Simulation summary

## perovskite-structured SrZrO3, (001) layer biaxially strained by -3%, P21/m space group, pseudocubic a axis no longer than b
LDA results
remark: not checked against measurements
lattice parameter a: 3.933 angstrom
unit-cell edge length b: 3.933 angstrom
lattice parameter c: 4.157 angstrom
cell volume divided by the number of formula units: 64.32 Å³
average bond angle at the anions bridging octahedra: 153.0 °
greatest deviation of any interaxial angle from 90°: 0.2 °

## wurtzite AlN doped with 16.7% Sc on the cation sites, fully relaxed, single Al40Sc8N48 SQS
r2SCAN results
lattice parameter a: 3.184 angstrom
lattice constant c: 5.007 angstrom

## bulk fcc Al, stress-free
r2SCAN+rVV10 results
remark: not checked against measurements
lattice constant a: 3.984 Å

## perovskite SrTiO3 with 1 Zn for Ti and 2 Nb for Ti in 8 formula units, lowest arrangement found, stress-free, space group P4, pseudocubic axes a ≤ b ≤ c
LDA results
remark: not checked against measurements; functionals give different space groups
lattice parameter a: 3.867 angstrom
unit-cell edge length b: 3.867 angstrom
lattice parameter c: 3.936 angstrom
cell volume divided by the number of formula units: 58.86 Å³
average bond angle at the anions bridging octahedra: 169.0 °

## wurtzite GaN with Li on 8.33% of the cation sites and Hf on 16.7% of the cation sites, stress-free, one quasi-random Ga36Hf8Li4N48 cell
PBEsol results
remark: not checked against measurements
lattice parameter a: 3.260 angstrom
lattice constant c: 5.187 angstrom

## anatase TiO2, (101) film at -1% biaxial strain, space group C2/m, the ideal anatase cell's axes
r2SCAN+rVV10 results
remark: not checked against measurements
lattice parameter a: 3.797 angstrom
unit-cell edge length b: 3.737 angstrom
lattice parameter c: 9.474 angstrom
cell volume divided by the number of formula units: 33.61 Å³
greatest deviation of any interaxial angle from 90°: 1.0 °

## rock-salt MgO with 4 Be for Mg in 16 formula units, one quasi-random cell, (001) film clamped to the lattice of TiN, space group P1, pseudocubic axes a ≤ b
LDA results
remark: not checked against measurements
lattice parameter a: 4.164 angstrom
unit-cell edge length b: 4.166 angstrom
lattice parameter c: 4.109 angstrom
cell volume divided by the number of formula units: 17.81 Å³
greatest deviation of any interaxial angle from 90°: 1.4 °

## zinc blende GaN co-doped with 16.7% Ca and 16.7% Si on the cation sites, fully relaxed, single Ga32Ca8Si8N48 SQS
r2SCAN+rVV10 results
remark: not checked against measurements
lattice parameter a: 4.550 angstrom

## rock salt-type Al0.75Sc0.25N:Y (12.5% of cations), fully relaxed, single Al30Sc12Y6N48 SQS
LDA results
remark: not checked against measurements
lattice parameter a: 4.267 angstrom

## zinc blende AlN co-doped with 12.5% Mg and 12.5% Zr on the cation sites, fully relaxed, single Al36Mg6Zr6N48 SQS
PBEsol results
remark: not checked against measurements
lattice parameter a: 4.490 angstrom

## magnesium- and tantalum-codoped wurtzite AlN, with 8.33% and 4.17% of cation sites occupied, respectively, fully relaxed, single Al42Mg4Ta2N48 SQS
PBEsol results
remark: not checked against measurements
lattice parameter a: 3.151 angstrom
lattice constant c: 5.008 angstrom

## wurtzite AlN with Gd on 33.3% of the cation sites, (0001) film at -3% biaxial strain, one quasi-random Al32Gd16N48 cell
LDA results
remark: not checked against measurements
lattice parameter a: 3.227 angstrom
lattice constant c: 5.340 angstrom

## wurtzite GaN with Be on 25% of the cation sites and Hf on 25% of the cation sites, stress-free, one quasi-random Ga24Be12Hf12N48 cell
r2SCAN results
remark: not checked against measurements
lattice parameter a: 3.232 angstrom
lattice constant c: 5.000 angstrom

## wurtzite AlN with Mg on 16.7% of the cation sites and Ti on 16.7% of the cation sites, (0001) film at -3% biaxial strain, one quasi-random Al32Mg8Ti8N48 cell
LDA results
remark: not checked against measurements
lattice parameter a: 3.073 angstrom
lattice constant c: 5.096 angstrom

## rutile-structured TiO2 with Ti-site Sn substitution (1 in 8 f.u.), fully strained epitaxial (101) film on MoO2, P1 phase, ideal rutile axes
r2SCAN+rVV10 results
remark: not checked against measurements; for one orientation of the dopants
lattice parameter a: 4.632 angstrom
unit-cell edge length b: 4.848 angstrom
lattice parameter c: 2.956 angstrom
cell volume divided by the number of formula units: 33.17 Å³
greatest deviation of any interaxial angle from 90°: 2.2 °

## h-BN-like bulk Zn0.67Mg0.33O (layers kept flat) with 4.17% of the cations replaced by Na and 2.08% of the O atoms removed for charge compensation, fully relaxed, single Zn30Mg16Na2O47 SQS
LDA results
remark: not checked against measurements
lattice parameter a: 3.427 angstrom
lattice constant c: 4.286 angstrom